Q: What does LDA give for an atomically thin sheet of ScSCl [#59] (2L)?
A: The calculated band-gap energy is 1.92 eV.

Q: What does LDA give for the (10-10) surface of NiAl5 [P-3m1] (4.9 Å film) (remark: doubtful)?
A: The density of states N(E) averaged over approximately EF ± 0.2 eV is 0.474 states/eV per atom.

Task: estimate the HSE06 result for the (010) surface of Ta2NbW3 [Cmmm] (20.4 Å film) (remark: doubtful: it includes the strain energy of another functional's geometry).
Answer: surface formation energy 3.11 J/m^2

Task: estimate the PET-MAD-S 1.6 (machine-learned potential) result for Ag₂Pd₅Zr [#139] (remark: without LO-TO splitting).
Answer: highest Γ-point phonon frequency 197 1/cm

Task: estimate the MS0 result for the neutral molybdenum vacancy (V_{Mo}) (next to 5 S and 1 Te) in a sheet of Mo₃S₅Te (supercell of 27 atoms) (remark: doubtful).
Answer: total magnetic moment per cell 2 μ_B

Task: estimate the HSE12 result for CoNbTa(110) surface [#69] (slab thickness = 4.3 Å).
Answer: E_vac − EF 4.03 eV

Task: estimate the PBEsol result for Ba3Sr3ZrO8 [C2/m].
Answer: formation energy from the elements -2.92 eV/atom

Task: estimate the SevenNet-l3i5+D3(BJ) (machine-learned potential) result for a neutral Li vacancy in Cs2LiPO4 [Cmc21] (32-atom cell, from the pure elements).
Answer: defect formation enthalpy ΔHf 4.08 eV

Task: estimate the r²SCAN-L result for the (110) surface of MoCo3Al2 [P4/mmm] (9.7 Å film).
Answer: E_vac − EF 4.64 eV

Q: What does HISS give for FeCoSi [P-62m]?
A: The net spin moment is 1.16 μB per atom.

Task: estimate the HSE06 result for GaAgCs₂Cl₆ [#225].
Answer: V/N 27.9 Å³ per atom

Q: What does PBEsol+D3(BJ) give for a neutral Cu interstitial in K3InCl6 [R-3] (30-atom cell, from the pure elements) (remark: doubtful: it includes the strain energy of another functional's geometry)?
A: The defect formation enthalpy ΔHf is 1.94 eV.

Task: estimate the SCAN+rVV10 result for Ca2PbSnO6 [P21/c] (remark: doubtful: it includes the strain energy of another functional's geometry).
Answer: formation energy from the elements -2.29 eV/atom

Task: estimate the DD-PBE0 result for tin-site copper (Cu_{Sn}) in 1T-SnSe₂ (sublattice concentration 1/9).
Answer: total magnetic moment per cell 1 μ_B and maximum spin magnetic moment on a single atom 0.187 μ_B

Q: What does HSE06 give for Cd4AlZn7S12 [Cm] (close pair)?
A: The calculated largest Eg near the Fermi energy is 2.301 eV and the calculated E_gap (HOMO-LUMO) is 0.000 eV.

Q: What does HSE06 give for a neutral silver antisite on the copper site (Ag_{Cu}) (12-fold site) in Cu₅AgP [#123] (supercell of 28 atoms)?
A: The density of states N(E) averaged over approximately EF ± 0.4 eV is 0.238 states/eV per atom.